Simulation summary

According to HSE06 on r2SCAN geometries, an O atom (neighbours Ga at 1.87 Å (which has 4 O), Ga at 1.93 Å (4 O), In at 2.13 Å (6 O); 1.46 Å from the defect) at an O vacancy (charge +2; the missing O was bonded to 1 In and 2 Ga; nearest metals Ga at 1.7 Å, In at 2.4 Å, Ga at 2.9 Å, Ga at 3.0 Å and In at 3.4 Å) in amorphous oxide with a metal composition of In:Ga:Zn = 3:2:1 (remark: such values missed their lab check; a learned potential made the glass; includes a lasting rearrangement of the glass) has a nuclear quadrupole coupling constant C_Q of ¹⁷O of 6.87 MHz and a quadrupolar asymmetry parameter η$_Q$ of 0.48.
At the LAK on r2SCAN geometries level, an O atom (neighbours Zn at 1.99 Å (which has 5 O), Zn at 2.01 Å (4 O), Zn at 2.07 Å (4 O), In at 2.09 Å (6 O); 2.42 Å from the defect) at interstitial H (charge -1; as H on metal; nearest metals Zn at 1.6 Å, In at 1.9 Å, Zn at 2.7 Å, Zn at 3.0 Å and Zn at 3.1 Å) in amorphous In-Zn-O with In:Zn = 1:3 (remark: such values missed their lab check; a learned potential made the glass; usually not the lowest form at this charge) shows a nuclear quadrupole coupling constant C_Q of ¹⁷O of 4.67 MHz and a quadrupolar asymmetry parameter η$_Q$ of 0.48.
At the HSE06 on r2SCAN geometries level, an O atom (bonded to 1 In and 3 Ga; to 1 In and 2 Ga without the defect; 3.57 Å from the defect) at interstitial H (charge -1; as a hydroxyl; nearest metals Ga at 2.5 Å, Ga at 2.5 Å, Ga at 2.6 Å, Ga at 2.6 Å and Ga at 3.0 Å) in amorphous In-Ga-O with In:Ga = 1:5 (remark: such values missed their lab check; a learned potential made the glass; metals trap two of the electrons, and in HSE06 such forms are almost never as stable as charge +1) shows a nuclear quadrupole coupling constant C_Q of ¹⁷O of -3.39 MHz.
According to LAK on r2SCAN geometries, an O atom (bonded to 1 Ga and 3 Zn; 2.86 Å from the defect) at an O vacancy holding one H (charge -1; as H on metal; the missing O was bonded to 1 Ga and 2 Zn; nearest metals Ga at 1.8 Å, Zn at 1.9 Å, Zn at 2.5 Å, Ga at 2.9 Å and Zn at 3.4 Å) in amorphous oxide with a metal composition of In:Ga:Zn = 1:3:6 (remark: such values missed their lab check; a learned potential made the glass; it may ionize in a larger cell; metals trap two of the electrons, and in HSE06 such forms are almost never as stable as charge +1) has a nuclear quadrupole coupling constant C_Q of ¹⁷O of -1.93 MHz.
At the HSE06 on r2SCAN geometries level, an O atom (bonded to 2 In and 2 Zn; 3.48 Å from the defect) at interstitial H (charge -1; as H on metal; nearest metals Zn at 1.7 Å, Zn at 1.7 Å, Zn at 2.1 Å, Zn at 2.6 Å and In at 3.1 Å) in amorphous In-Zn-O with In:Zn = 1:5 (remark: such values missed their lab check; a learned potential made the glass; usually not the lowest form at this charge) shows a nuclear quadrupole coupling constant C_Q of ¹⁷O of 2.77 MHz.
According to r2SCAN meta-GGA, an O atom (neighbours Ga at 1.78 Å (which has 3 O), Zn at 2.01 Å (5 O), In at 2.12 Å (5 O); 2.69 Å from the defect) at an O vacancy holding one H (charge +1; as H on metal; the missing O was bonded to 2 Ga and 1 Zn; nearest metals Ga at 1.8 Å, Ga at 1.9 Å, Zn at 2.2 Å, Ga at 2.9 Å and Zn at 3.4 Å) in amorphous oxide with a metal composition of In:Ga:Zn = 1:3:2 (remark: such values missed their lab check; a learned potential made the glass) has a nuclear quadrupole coupling constant C_Q of ¹⁷O of 4.69 MHz and a quadrupolar asymmetry parameter η$_Q$ of 0.89.
At the LAK on r2SCAN geometries level, an O atom (bonded to 3 Ga; 3.51 Å from the defect) at interstitial H (charge -1; as a hydroxyl; nearest metals Ga at 2.4 Å, In at 2.6 Å, Ga at 2.7 Å, Ga at 2.8 Å and Ga at 3.1 Å) in amorphous In-Ga-O with In:Ga = 1:2 (remark: such values missed their lab check; a learned potential made the glass; metals trap two of the electrons, and in HSE06 such forms are almost never as stable as charge +1; includes a lasting rearrangement of the glass) shows a nuclear quadrupole coupling constant C_Q of ¹⁷O of 5.36 MHz.
According to r2SCAN meta-GGA, an O atom (bonded to 3 Ga; 2.87 Å from the defect) at interstitial H (charge +1; as a hydroxyl; nearest metals Ga at 2.5 Å, Ga at 2.6 Å, Ga at 3.1 Å, Ga at 3.4 Å and Ga at 3.5 Å) in amorphous Ga-Zn-O with Ga:Zn = 5:1 (remark: such values missed their lab check; a learned potential made the glass) has a nuclear quadrupole coupling constant C_Q of ¹⁷O of 5.45 MHz and a quadrupolar asymmetry parameter η$_Q$ of 0.17.
According to LAK on r2SCAN geometries, an O atom (bonded to 4 Zn; 3.72 Å from the defect) at interstitial H (charge -1; as a hydroxyl; nearest metals Zn at 2.4 Å, Zn at 2.4 Å, Ga at 2.5 Å, Zn at 2.9 Å and Zn at 3.1 Å) in amorphous Ga-Zn-O with Ga:Zn = 1:2 (remark: such values missed their lab check; a learned potential made the glass; metals trap two of the electrons, and in HSE06 such forms are almost never as stable as charge +1; includes a lasting rearrangement of the glass; the sign means little, as η is near 1) has a nuclear quadrupole coupling constant C_Q of ¹⁷O of -1.10 MHz.
At the LAK on r2SCAN geometries level, an O atom (neighbours Ga at 1.83 Å (which has 3 O), In at 2.06 Å (6 O), In at 2.10 Å (5 O); 2.4 Å from the defect) at an O vacancy holding one H (charge -1; as H on metal; the missing O was bonded to 1 In and 3 Ga; nearest metals In at 1.5 Å, Ga at 1.7 Å, Ga at 2.1 Å, Ga at 2.7 Å and Ga at 3.0 Å) in amorphous In-Ga-O with In:Ga = 1:1 (remark: such values missed their lab check; a learned potential made the glass; metals trap two of the electrons, and in HSE06 such forms are almost never as stable as charge +1; includes a lasting rearrangement of the glass; the sign means little, as η is near 1) shows a nuclear quadrupole coupling constant C_Q of ¹⁷O of -4.05 MHz and a quadrupolar asymmetry parameter η$_Q$ of 0.79.
At the r2SCAN with semicore states level, an O atom (bonded to 1 Ga and 2 Zn at 1.84 to 1.99 Å) in amorphous In-Ga-Zn oxide (In:Ga:Zn = 2:1:2) (defect-free, quenched sample 6) (remark: such values missed their lab check; a learned potential made the glass) shows a nuclear quadrupole coupling constant C_Q of ¹⁷O of 3.74 MHz.
According to LAK on r2SCAN geometries, an O atom (bonded to 4 In at 2.16 to 2.35 Å) in amorphous oxide with a metal composition of In:Ga:Zn = 3:1:1 (quenched structure 8, no defects) (remark: such values missed their lab check; a learned potential made the glass) has a nuclear quadrupole coupling constant C_Q of ¹⁷O of 2.99 MHz.